Computed values

* CaP (space group P-62m), lead dopant on a phosphorus site (site 1 of 2), 1/18 substitution: M08-HX highest spin moment of any atom 0.250 μB
* NbZnGa (space group P4/nmm), (100) surface plane, t_film = 7.3 Å: PET-OMAD-S (machine-learned potential) surface energy per unit area 1.89 J/m2
* Hf6VAs2 (space group P-62m): HSE calculated bandgap energy 0.00 eV
* Cd2HgS2Se (space group Cmc21): HSE V/N 26.8 Å3/atom
* HfSnSe4 (space group P21/m), freestanding sheet, layer count 1: HSE06+D3 average distance from each atom to its closest neighbor 2.657 angstrom, geometric thickness (center to center of the outermost atoms) 3.284 angstrom, a-axis length 3.771 angstrom, unit-cell parameter b 13.15 angstrom
* In5Ga2AsSb6 (space group Cm), neutral missing gallium atom (next to 1 As and 3 Sb), 42-atom simulation cell: GAM (remark: doubtful) total spin magnetic moment of the cell 0.973 μB
* layered LiMoO2 (space group R-3m), (10-10) surface, 6.4 Å film: PBEsol+DMFT largest persistent d-electron local moment in the paramagnet 0.638 μB, largest instantaneous d-shell magnetic moment 1.820 μB, quasiparticle mass renormalization 1.471
* Fe4Pd4Ni (space group I4/mmm), (001) surface plane, t_film = 5.4 Å: HISS highest spin moment of any atom 3.519 μB
* Ir3ZnGa2 (space group P4/mmm): GGA-PBEsol density of states N(E) averaged over approximately E_F ± 0.4 eV 0.207 states/eV per atom
* MgGaAs (space group C2), (100) surface plane, t_film = 3.7 Å: LDA electron affinity (EA) 4.24 eV
* ordered Rb0.4Na0.6Br (space group C2/m): PET-OMat-S (machine-learned potential) modulus of rigidity (Hill average) 7.53 GPa, Young's modulus (Voigt–Reuss–Hill average) 19.25 GPa, ν_H 0.278, longitudinal sound speed in the polycrystalline material 2.807 km s⁻¹, transverse elastic wave velocity in the polycrystal 1.556 km s⁻¹, Debye temperature Θ_D from the average sound velocity 159.1 K
* ordered Sc0.25In0.5Al0.25N (space group R3m), (11-20) surface plane, t_film = 4.7 Å: vdW-DF3-opt2 (remark: doubtful: it includes the strain energy of another functional's geometry) surface energy per unit area 2.26 J/m2
* Ti3Mo2Co (space group P4/mmm): MACE-MPA-0 (machine-learned potential) min. optical phonon freq. at Γ (imag. as negative) 53.68 cm⁻¹
* ordered PtS0.5Se1.5 (space group Cm), freestanding sheet, 2L: rVV10 calculated minimum direct energy gap 0.679 eV
* B8 BaO: HSE calculated width of the largest electronic gap close to E_F 3.805 eV, calculated highest occupied to lowest unoccupied eigenvalue gap 3.805 eV [expt.: BaO (Fm-3m): band gap 4.2 eV (single crystal)]
* tetragonal SrHfO3 (space group I4/mcm), Rh substituting for Sr, 1 in 6: vdW-DF-C09 (remark: doubtful: it includes the strain energy of another functional's geometry) substitution energy E_sub 9.47 eV
* ordered WS1.5Te0.25Se0.25 (space group Pm): rev-vdW-DF2 effective mass of electrons 0.44 m₀
* Nb4CrFeB4 (space group P4/m): r²SCAN total magnetic moment per atom 0.20 μB per atom
* ordered Hg0.5Zn0.5Te (space group Pna21), neutral missing mercury atom, 32-atom simulation cell: HSE calculated width of the largest electronic gap close to E_F 1.115 eV, calculated highest occupied to lowest unoccupied eigenvalue gap 0.000 eV
* CrZn3Ir5 (space group Imm2): MGGAC total magnetic moment per atom 0.16 μB per atom
* Ca8Y (space group I4/mmm), (001) surface plane, t_film = 5.4 Å: HSE electron work function 2.65 eV
* PdZn2F6 (space group P-31m), neutral interstitial xenon, 27-atom host supercell, chemical potentials taken from the elemental phases: SevenNet-l3i5 (machine-learned potential) formation enthalpy 4.21 eV
* ZrTi2NbN4 (space group P4mm): optB88-vdW density of states N(E) averaged over approximately E_F ± 0.4 eV 0.438 states/eV per atom
* Ag4AuSn (space group C2/m): r²SCAN ρ 11.29 g/cm^3, average distance from each atom to its closest neighbor 2.917 angstrom, a-axis length 5.172 angstrom, unit-cell parameter b 8.799 angstrom, lattice constant c 5.182 angstrom, angle β between the conventional lattice vectors a and c 111.3 °
* PdNiAu6 (space group I4/mmm): SevenNet-l3i5 (machine-learned potential) elastic modulus C44 28.14 GPa, ν_H 0.432, longitudinal sound speed in the polycrystalline material 3.079 km s⁻¹, transverse elastic wave velocity in the polycrystal 1.064 km s⁻¹, Debye temperature Θ_D from the average sound velocity 140.8 K
* Rh2In3 (space group P-3m1): r²SCAN formation energy from the elements -0.46 eV/atom
* In2Al6P5As3 (space group P3m1), neutral In vacancy (next to 4 P), 64-atom cell: GGA-PBEsol (remark: doubtful: the moment doesn't fit the electron count, so bands are partly filled on this k-mesh) total spin magnetic moment of the cell 0.778 μB, highest spin moment of any atom 0.281 μB
* WPd4Au (space group Pmmm), (110) surface, 9.1 Å film: MS-PBEl (remark: doubtful: it includes the strain energy of another functional's geometry) surface energy per unit area 1.58 J/m2
* Zr5NbPt2 (space group P-4m2): LDA (remark: doubtful: it includes the strain energy of another functional's geometry) formation energy from the elements -0.56 eV/atom
* Zr5NbC6 (space group C2/m), (010) surface plane, t_film = 4.9 Å: r2SCAN+SOC (remark: doubtful: it includes the strain energy of another functional's geometry) surface energy per unit area 3.46 J/m2
* Fe7Ir (space group I4/mmm): MACE-MPA-0 (machine-learned potential) min. optical phonon freq. at Γ (imag. as negative) 127.6 cm⁻¹
* WRh2Co, (100) slab, film thickness ca. 8 Å, {0001} surface in the underlying hexagonal setting, Ir substitution at the outermost Co positions: rev-vdW-DF2 density of states N(E) averaged over approximately E_F ± 0.2 eV 0.912 states/eV per atom, spin polarisation in the vicinity of the Fermi level 1.19 %, highest spin moment of any atom 0.861 μB